First-principles data

[HSE06 on r2SCAN geometries] low-density amorphous InGaZnO₄ (4.75 g/cm³), O atom (of those within 4 Å) whose 1s level changes most at an O vacancy (charge 0) (remark: such values missed their lab check; a learned potential made the glass; some sites aren't minima in HSE06; some sites include a lasting rearrangement of the glass): size of the quadrupole coupling C_Q of ¹⁷O (mean over the 6 sites where it's bonded to 1 In, 1 Ga and 1 Zn) = 5.41 MHz
[HSE06 on r2SCAN geometries] amorphous InGaO_x (In/Ga = 1/5), hydroxyl's O at interstitial H (charge +1) (remark: such values missed their lab check; a learned potential made the glass; some sites include a lasting rearrangement of the glass): absolute value of C_Q(¹⁷O), averaged over 8 sites = 6.35 MHz, minimum absolute nuclear quadrupole coupling constant C_Q of oxygen-17 among 8 sites = 5.00 MHz, maximum magnitude of the ¹⁷O quadrupolar coupling constant C_Q over 8 sites = 7.62 MHz, 1σ dispersion in the magnitude of C_Q (e²qQ/h) for ¹⁷O over 8 sites = 1.05 MHz, size of the quadrupole coupling C_Q of ¹⁷O (mean over the 4 sites where it's bonded to 2 Ga) = 6.85 MHz, average magnitude of C_Q = e²qQ/h for ¹⁷O over the 3 sites with a bonding environment of 1 In and 1 Ga = 6.04 MHz
[LAK on r2SCAN geometries] amorphous GaZnO_x (Ga/Zn = 2/1), O atom (of those within 4 Å) whose 1s level changes most at interstitial H (charge -1) (remark: such values missed their lab check; a learned potential made the glass; most sites include a lasting rearrangement of the glass; most sites probably have a lower form): absolute value of C_Q(¹⁷O), averaged over 6 sites = 4.01 MHz, minimum absolute nuclear quadrupole coupling constant C_Q of oxygen-17 among 6 sites = 2.85 MHz, maximum magnitude of the ¹⁷O quadrupolar coupling constant C_Q over 6 sites = 4.93 MHz, 1σ dispersion in the magnitude of C_Q (e²qQ/h) for ¹⁷O over 6 sites = 0.94 MHz
[LAK on r2SCAN geometries] amorphous multicomponent oxide with In, Ga and Zn cations in a mole ratio of 2:1:2, O atom (of those within 4 Å) whose 1s level changes most at interstitial H (charge -1) (remark: such values missed their lab check; a learned potential made the glass; some sites aren't minima in HSE06; some sites include a lasting rearrangement of the glass; most sites probably have a lower form): average magnitude of C_Q = e²qQ/h for ¹⁷O over the 3 sites with a bonding environment of 1 In and 3 Zn = 2.82 MHz
[r²SCAN] amorphous InZnO_x (In/Zn = 2/1), O atom (of those within 4 Å) whose 1s level changes most at interstitial H (charge -1) (remark: such values missed their lab check; a learned potential made the glass; some sites aren't minima in HSE06; most sites probably have a lower form): absolute value of C_Q(¹⁷O), averaged over 8 sites = 3.53 MHz, minimum absolute nuclear quadrupole coupling constant C_Q of oxygen-17 among 8 sites = 1.40 MHz, maximum magnitude of the ¹⁷O quadrupolar coupling constant C_Q over 8 sites = 5.31 MHz, 1σ dispersion in the magnitude of C_Q (e²qQ/h) for ¹⁷O over 8 sites = 1.44 MHz
[HSE06 on r2SCAN geometries] amorphous In-Ga-Zn oxide (In:Ga:Zn = 5:1:6), O atom (of those within 4 Å) whose 1s level changes most at an O vacancy holding one H (charge -1; with two electrons trapped on metals) (remark: such values missed their lab check; a learned potential made the glass; most sites may ionize in a larger cell; some sites aren't minima in HSE06; some sites include a lasting rearrangement of the glass; most sites are probably less stable than at charge +1): absolute value of C_Q(¹⁷O), averaged over 12 sites = 3.47 MHz, minimum absolute nuclear quadrupole coupling constant C_Q of oxygen-17 among 12 sites = 1.63 MHz, maximum magnitude of the ¹⁷O quadrupolar coupling constant C_Q over 12 sites = 5.41 MHz, 1σ dispersion in the magnitude of C_Q (e²qQ/h) for ¹⁷O over 12 sites = 1.19 MHz
[r²SCAN] amorphous InGaO_x (In/Ga = 2/1), O atom (of those within 4 Å) whose 1s level changes most at an O vacancy (charge 0) (remark: such values missed their lab check; a learned potential made the glass; some sites may ionize in a larger cell; some sites include a lasting rearrangement of the glass): absolute value of C_Q(¹⁷O), averaged over 6 sites = 4.21 MHz, minimum absolute nuclear quadrupole coupling constant C_Q of oxygen-17 among 6 sites = 2.26 MHz, maximum magnitude of the ¹⁷O quadrupolar coupling constant C_Q over 6 sites = 5.33 MHz, 1σ dispersion in the magnitude of C_Q (e²qQ/h) for ¹⁷O over 6 sites = 1.13 MHz
[LAK on r2SCAN geometries] amorphous In-Zn oxide (In:Zn = 1:3), hydroxyl's O at an O vacancy holding two H (charge +2) (remark: such values missed their lab check; a learned potential made the glass): absolute value of C_Q(¹⁷O), averaged over 4 sites = 5.48 MHz, minimum absolute nuclear quadrupole coupling constant C_Q of oxygen-17 among 4 sites = 4.33 MHz, maximum magnitude of the ¹⁷O quadrupolar coupling constant C_Q over 4 sites = 6.12 MHz, 1σ dispersion in the magnitude of C_Q (e²qQ/h) for ¹⁷O over 4 sites = 0.79 MHz
[HSE06 on r2SCAN geometries] amorphous InZnO_x (In/Zn = 1/2), O atom (of those within 4 Å) whose 1s level changes most at an O vacancy (charge 0) (remark: such values missed their lab check; a learned potential made the glass; some sites may ionize in a larger cell; some sites aren't minima in HSE06; some sites include a lasting rearrangement of the glass): absolute value of C_Q(¹⁷O), averaged over 8 sites = 3.85 MHz, minimum absolute nuclear quadrupole coupling constant C_Q of oxygen-17 among 8 sites = 1.62 MHz, maximum magnitude of the ¹⁷O quadrupolar coupling constant C_Q over 8 sites = 5.87 MHz, 1σ dispersion in the magnitude of C_Q (e²qQ/h) for ¹⁷O over 8 sites = 1.64 MHz
[LAK on r2SCAN geometries] amorphous GaZnO_x (Ga/Zn = 5/1), hydroxyl's O at interstitial H (charge -1; with two electrons trapped on metals) (remark: such values missed their lab check; a learned potential made the glass; some sites may ionize in a larger cell; some sites include a lasting rearrangement of the glass; most sites are probably less stable than at charge +1): absolute value of C_Q(¹⁷O), averaged over 8 sites = 7.12 MHz, minimum absolute nuclear quadrupole coupling constant C_Q of oxygen-17 among 8 sites = 6.55 MHz, maximum magnitude of the ¹⁷O quadrupolar coupling constant C_Q over 8 sites = 7.76 MHz, 1σ dispersion in the magnitude of C_Q (e²qQ/h) for ¹⁷O over 8 sites = 0.46 MHz, size of the quadrupole coupling C_Q of ¹⁷O (mean over the 4 sites where it's bonded to 2 Ga) = 6.95 MHz, average magnitude of C_Q = e²qQ/h for ¹⁷O over the 3 sites with a bonding environment of 1 Ga and 1 Zn = 7.34 MHz
[r²SCAN] amorphous multicomponent oxide with In, Ga and Zn cations in a mole ratio of 1:3:2, O atom (of those within 4 Å) whose 1s level changes most at an O vacancy (charge 0) (remark: such values missed their lab check; a learned potential made the glass): absolute value of C_Q(¹⁷O), averaged over 18 sites = 4.40 MHz, minimum absolute nuclear quadrupole coupling constant C_Q of oxygen-17 among 18 sites = 1.58 MHz, maximum magnitude of the ¹⁷O quadrupolar coupling constant C_Q over 18 sites = 6.15 MHz, 1σ dispersion in the magnitude of C_Q (e²qQ/h) for ¹⁷O over 18 sites = 1.31 MHz, average magnitude of C_Q = e²qQ/h for ¹⁷O over the 4 sites with a bonding environment of 2 Ga and 1 Zn = 5.00 MHz, average magnitude of C_Q = e²qQ/h for ¹⁷O over the 3 sites with a bonding environment of 1 Ga and 3 Zn = 3.38 MHz
[LAK on r2SCAN geometries] amorphous multicomponent oxide with In, Ga and Zn cations in a mole ratio of 4:2:3, hydroxyl's O at an O vacancy holding two H (charge +2) (remark: such values missed their lab check; a learned potential made the glass): absolute value of C_Q(¹⁷O), averaged over 6 sites = 5.47 MHz, minimum absolute nuclear quadrupole coupling constant C_Q of oxygen-17 among 6 sites = 2.73 MHz, maximum magnitude of the ¹⁷O quadrupolar coupling constant C_Q over 6 sites = 6.85 MHz, 1σ dispersion in the magnitude of C_Q (e²qQ/h) for ¹⁷O over 6 sites = 1.57 MHz